DFT results

crystal & symmetry & functional & remark & result & measured \\
\hline
Au$_{2}$InS$_{4}$Tl & P222$_{1}$ & PBEsol & - & density 7.244 g/cm³; mean distance to the nearest neighbour 2.391 Å; lattice constant a 5.774 Å; lattice constant b 11.77 Å; lattice constant c 5.679 Å; mean distance from the Tl site to its 4 nearest neighbours 2.596 Å & - \\
Mg$_{2}$MoO$_{4}$ & C2/c & r2SCAN & - & density 3.100 g/cm³; mean distance to the nearest neighbour 1.927 Å; lattice constant a 8.841 Å; lattice constant b 9.673 Å; lattice constant c 5.293 Å; β of the conventional cell 99.19 ° & - \\
CdMg$_{4}$Pd$_{3}$ & R$\bar{3}$m & r2SCAN & - & density 6.535 g/cm³; mean distance to the nearest neighbour 2.726 Å; lattice constant a 4.553 Å; lattice constant c 22.46 Å; mean distance from the Cd site to its 8 nearest neighbours 2.860 Å & - \\
PTi$_{3}$ & I$\bar{4}$ & PBEsol & - & density 4.851 g/cm³; mean distance to the nearest neighbour 2.487 Å; lattice constant a 9.880 Å; lattice constant c 4.898 Å; mean distance from the Ti site to its first shell of neighbours 2.833 Å & c = 5.017 Å (Fe3P type); PTi3 (P42/n): density 4.64 g/cm³ (X-ray) \\
La-Al-Bi compound LaAlBi$_{2}$ & P6/mmm & r2SCAN & - & density 8.073 g/cm³; mean distance to the nearest neighbour 3.032 Å; lattice constant a 13.82 Å; lattice constant c 4.356 Å; mean distance from the Al site to its 2 nearest neighbours 2.549 Å & - \\
Ca2HfO4 & I4/mmm & r2SCAN & doubtful & density 5.415 g/cm³ & - \\
EuLaNi$_{2}$O$_{6}$ & P4/mmm & PBEsol & - & density 7.893 g/cm³; mean distance to the nearest neighbour 2.030 Å; lattice constant a 3.759 Å; lattice constant c 7.509 Å; mean distance from the Ni site to its 6 nearest neighbours 1.879 Å & - \\
PbZnSSe & P63mc & HSE06 & - & density 5.546 g/cm³; mean distance to the nearest neighbour 2.531 Å; lattice constant a 4.094 Å; lattice constant c 15.83 Å; mean distance from the Pb site to its 4 nearest neighbours 2.894 Å & - \\
Fe$_{3}$Y & R$\bar{3}$m & r2SCAN & - & density 6.761 g/cm³; mean distance to the nearest neighbour 2.598 Å; lattice constant a 5.187 Å; lattice constant c 24.33 Å; mean distance from the Fe site to its first shell of neighbours 2.536 Å & a = 5.133, c = 24.6 Å (PuNi3 type) \\
Mn$_{4}$TiV$_{3}$ & C2/m & PBEsol & - & density 7.453 g/cm³; mean distance to the nearest neighbour 2.444 Å; lattice constant a 8.114 Å; lattice constant b 5.720 Å; lattice constant c 9.035 Å; β of the conventional cell 116.7 ° & - \\
Al$_{4}$MgSr & P6/mmm & r2SCAN & - & density 2.718 g/cm³; mean distance to the nearest neighbour 2.854 Å; lattice constant a 4.606 Å; lattice constant c 7.311 Å & - \\
HfSbY & P4/nmm & r2SCAN & - & density 8.612 g/cm³; mean distance to the nearest neighbour 3.057 Å; lattice constant a 4.288 Å; lattice constant c 8.162 Å; mean distance from the Hf site to its 8 nearest neighbours 3.030 Å & - \\
C$_{22}$H$_{12}$O$_{2}$ & P1 & rVV10 & - & density 1.490 g/cm³; mean distance to the nearest neighbour 1.189 Å; lattice constant a 5.863 Å; lattice constant b 7.286 Å; lattice constant c 16.30 Å; mean distance from the O site to its 2 nearest neighbours 1.390 Å & - \\
Mn$_{2}$W$_{5}$ & C2/m & r2SCAN & - & density 16.24 g/cm³; mean distance to the nearest neighbour 2.670 Å; lattice constant a 9.705 Å; lattice constant b 3.146 Å; lattice constant c 6.962 Å; β of the conventional cell 98.17 ° & - \\
AlSr$_{6}$Zn & Pmmm & r2SCAN & - & density 3.008 g/cm³; mean distance to the nearest neighbour 3.561 Å & - \\
Ti3NbC3 & Cmcm & r2SCAN & - & density 5.539 g/cm³; mean distance to the nearest neighbour 2.119 Å; lattice constant a 8.755 Å; lattice constant b 8.636 Å; lattice constant c 4.323 Å; mean distance from the Nb site to its 3 nearest neighbours 2.184 Å & - \\